Calculated properties

Calculations on Ga on Al's site near the interface of amorphous Al2O3 on amorphous InGaZn4O7 (1.0 Å into the amorphous Al2O3 from interface 2, at a site bonded to 5 O) with HSE06 (remark: one site in one model; shallow levels aren't counted) yield a stable charge across the gap of amorphous InGaZn4O7 of 0.00 e.
With HSE06, we obtain for substitutional W on an Hf site near the amorphous HfO2/amorphous InGaZn4O7 interface (0.6 Å into the amorphous HfO2 from interface 1, at a site bonded to 5 O) (remark: one site in one model; shallow levels aren't counted) a stable charge across the gap of amorphous InGaZn4O7 of 2 e.